Computed values

## Cu2Al3 (P-3m1), free-standing 1 nm thick (0001) film, 10 atomic layers, both faces Al-terminated and cut 0.95 Å above the next Cu layer, 300 K, current along [11-20]
r2SCAN results
remark: not checked against measurements
G_ball/W: 9.99 G₀/nm
ballistic conductance per unit area: 0.776 ×10¹⁵ S/m²
(G_bal/A)/(G_bal/A)_bulk: 1.42
ratio of electrical conductivity to that of the bulk for a common constant relaxation time: 1.16